Computed values

crystal; symmetry; system; functional; remark; result
TaNbV2O10; Pm; -; LAK; doubtful; electron effective mass m* 1.57 m₀
MgAgN; Pnma; (010) surface, 3.6 Å film; PBEsol; doubtful; workfunction 4.1 eV
Fe3CoNi2; C2/m; (010) slab, 7.2 Å film; PBEsol; -; calculated energy gap 0.0 eV
WMoTe3Se; -; free-standing 2D crystal; LAK; doubtful; ionization energy 5.0 eV